Computed values

At the RPBE//r²SCAN+rVV10 level, the reaction N-SiCl3* + H → N-SiCl2* + HCl (ligand's removal by a hydrogen atom; following N-H* + SiCl4 → N-SiCl3* + HCl; the grafted Si is bonded to one NH of the surface) on β-Si3N4(0001) with 6.0 NH2 and 6.0 NH per nm² (1.50 nm² cell) (remark: not checked against measurements; a lower path may exist) shows an activation barrier from the adsorbed state of 0.34 eV, an ETS relative to separated reactants of 0.44 eV, a reverse activation barrier measured from the adsorbed final state of 0.61 eV and an energetic span δE, max(Ej − Ei) with state j after state i, desorption included of 0.44 eV.
At the r²SCAN+rVV10 level, the etch step *MoF4 + *F → MoF5(g) (the Mo is an adatom, and takes F from the terrace) on Mo(110) with 0.9 F per nm² on its terrace (1.12 nm² cell) (remark: not checked against measurements) shows an energy barrier of 1.02 eV and a reverse reaction barrier with the products still adsorbed of 0.05 eV.
According to RPBE//r²SCAN+rVV10, the reaction Si-H* + SiHCl3 → Si-Cl* + SiH2Cl2 (ligand's swap with surface hydrogen) on H/Si(100)-(2×1) with one H at each end of every dimer (in-plane supercell area of 1.18 nm²) (remark: not checked against measurements) has an Ea (from the adsorbed state) of 1.78 eV, a TS energy relative to isolated reactants of 2.03 eV, an E(TS) − E(adsorbed products) of 1.77 eV and an overall barrier height including desorption, max(Ej − Ei) over all states i and later states j of 2.03 eV.
According to HSE06-D3(BJ)//r²SCAN+rVV10, the reaction N-H* + Sn(NMe2)4 → N-Sn(NMe2)3* + HNMe2 (first ligand exchange) on AlN(10-10) with NH2 on every surface Al and H on every surface N, one per atom (A = 0.93 nm² per surface cell) (remark: r2SCAN+rVV10 missed its lab check on barriers; a higher saddle may lie on the way; a lower path may exist; crowded by its periodic images) has an activation barrier from the adsorbed state of 0.98 eV, an ETS relative to separated reactants of 0.03 eV, a reverse activation barrier measured from the adsorbed final state of 0.58 eV and an energetic span δE, max(Ej − Ei) with state j after state i, desorption included of 0.98 eV.
At the HSE06-D3(BJ)//r²SCAN+rVV10 level, the reaction O-SiMe3* + NH3 → O-H* + SiMe3(NH2) (inhibitor's displacement; following O-H* + SiMe3(NMe2) → O-SiMe3* + HNMe2; the grafted Si is bonded to one O of the surface) on hydroxylated (101) surface of α-cristobalite SiO2, 4.9 OH nm⁻², all single silanols (A = 1.63 nm² per surface cell) (remark: not checked against measurements; a higher saddle may lie on the way) shows an activation barrier from the adsorbed state of 1.82 eV, an ETS relative to separated reactants of 1.12 eV, a reverse activation barrier measured from the adsorbed final state of 0.90 eV and an energetic span δE, max(Ej − Ei) with state j after state i, desorption included of 1.82 eV.
According to r²SCAN+rVV10, the reaction NH3(g) + CH3* → NH2* + CH4(g) (exchange with a surface group; the molecule's H atom bonds to the surface group's C atom, and the rest of the molecule stays on the surface) at a surface Ga atom on (0001) surface of GaN with hydrogen coverage outside the reaction site and a single silicon atom in the nearest like top-layer position not bonded to that site (0.75 ML H coverage, H on an adjacent Ga, 1.05 nm² surface cell) (remark: not checked against measurements) has an activation barrier from the adsorbed state of 1.46 eV, an ETS relative to separated reactants of -0.49 eV and a reverse activation barrier measured from the adsorbed final state of 0.20 eV.
At the HSE06-D3(BJ)//r²SCAN+rVV10 level, the reaction Cl* + H* → HCl(g) (recombinative desorption) at two bonded surface atoms (Ga-Cl and N-H) on otherwise clean GaN(10-10) surface (A = 1.32 nm² per surface cell) (remark: r2SCAN+rVV10 missed its lab check on barriers; no saddle was found) shows an activation energy Ea of 3.26 eV.
At the rev-vdW-DF2//r²SCAN+rVV10 level, the reaction O-H* + HfCp2Me2 → O-Hf(C5H5)2Me* + CH4 (HfCp2Me2 = bis(cyclopentadienyl)dimethylhafnium) on Cu2O(100) with 5.6 bridging OH per nm² (a model of copper's native oxide) (1.43 nm² cell) (remark: r2SCAN+rVV10 missed its lab check on barriers) shows an Ea from the adsorbed state of 0.48 eV and an ETS relative to the separated reactants of -0.27 eV.
At the r²SCAN+rVV10 level, the etch step *HfF4 + *O + HF(g) + HF(g) → *HfF4-F + *O-H + HF(g) (HF splitting its H-F bond over HfF4 and O, with a second HF as the proton's relay) on amorphous HfO2 with 6.7 F/nm² (one Hf at the site coordinated before the step to O at 1.96, 2.03 and 2.03 Å and F at 2.16, 2.18, 2.25 and 2.43 Å, 1.19 nm² simulation cell) (remark: not checked against measurements; a barrierless path may exist; a higher saddle may lie on the way; one patch of a glass that a learned potential made; one site of one small amorphous model; the saddle covers only a later part of the step; the saddle may be that of another motion; the surface is metastable, as it has a lower form) shows a reaction barrier with respect to the path's starting point of 0.58 eV and a transition state energy with respect to the separated reactants of -1.78 eV.
At the r²SCAN+rVV10 level, the reaction Mo(PhEt)2 → C16H19Mo* + H* (by C-H scission, on the surface's metal atoms; Mo(PhEt)2 = bis(ethylbenzene)molybdenum) at a full inhibitor layer of butanethiol (bound by BuSH → C4H9S* + ½ H2; 5.6 per nm²) on bare TiN(100) (1.78 nm² cell) (remark: not checked against measurements; from a constrained structure, not a true saddle; its electronic state is in doubt; the inhibitors move aside, over an unknown barrier; the reference layer relaxed to a lower form) shows an Ea from the adsorbed state of 4.60 eV.
At the HSE06-D3(BJ)//r²SCAN+rVV10 level, the reaction SiH4(g) + H* → SiH3* + H2(g) (exchange with a surface group; the molecule's Si atom gives one of its own H atoms to the leaving group, and takes the surface's) at a surface In atom on H/InN(0001) (H coverage of 3/4 monolayer, surface supercell of 1.30 nm²) (remark: not checked against measurements; the saddle covers only part of the step) shows an activation barrier from the adsorbed state of 0.96 eV, an ETS relative to separated reactants of 0.36 eV and a reverse activation barrier measured from the adsorbed final state of 1.03 eV.
According to RPBE//r²SCAN+rVV10, the reaction PH3(g) → PH2* + H* (dissociative adsorption) at the two atoms of one dimer (bare Si and bare Si) on clean Si(001)-2×1, with one Ga atom just under the site (2.36 nm² cell) (remark: r2SCAN+rVV10 missed its lab check on barriers; the adsorbed state is at another site) has an activation barrier from the adsorbed state of 0.68 eV.